Computed values

crystal & system & functional & remark & activation barrier from the adsorbed state [eV] & TS energy relative to separated reactants [eV] \\
\hline
amorphous SiO$_{2}$ surface with an OH density of 4.1 nm⁻² & reaction O-H* + SiH(NMe2)3 → O-SiH(NMe2)2* + HNMe2 (SiH(NMe2)3 = tris(dimethylamino)silane), slab cell with a surface area of 1.45 nm² & rev-vdW-DF2//r²SCAN+rVV10 & r2SCAN+rVV10 missed its lab check on barriers; one patch of a glass that a learned potential made; the slab has a lower form & 0.65 & -0.55 \\